First-principles data

La3Zn4Si2 [P-62m], same cell size and shape as Sc3Zn4Si2 by r2SCAN => mean distance to the nearest neighbour 2.616 Å, mean distance from the La site to its 15 nearest neighbours 3.059 Å
ilmenite-type ZnSnO3 [R-3], +0.75% shear strain between [11-20] and [0001] by r2SCAN => mean distance to the nearest neighbour 2.034 Å, shortest distance from O to its first shell of neighbours 2.029 Å, longest distance from O to its first shell of neighbours 2.307 Å
CaAu4As2 [R-3m], on the lattice of CaAu4Sb2 by r2SCAN => mean distance to the nearest neighbour 2.695 Å, mean distance from the As site to its 4 nearest neighbours 2.665 Å
Zr5MnRh4 [P4/mmm], same cell size and shape as Ti5MnRh4 by r2SCAN => mean distance to the nearest neighbour 2.644 Å, mean distance from the Zr site to its 14 nearest neighbours 2.832 Å